orthorhombic Rb₂PdS₂ (rubidium palladium sulfide) (#36) by OFR2 → conduction-band effective mass 0.82 mₑ
cubic Ti-Co-Pt-Al compound TiCoPtAl (#216) by r²SCAN → ΔHf -0.90 eV/atom
monoclinic Mg₆Te₅Se (#12), strained +3.6% in shear between [001] and [010] by HSE → conduction-band effective mass 0.23 mₑ
monoclinic Ca-Mg-Zn-Cu compound CaMg₅ZnCu (#12) by MACE-MPA-0 (machine-learned potential) → V/N 22.6 Å3/atom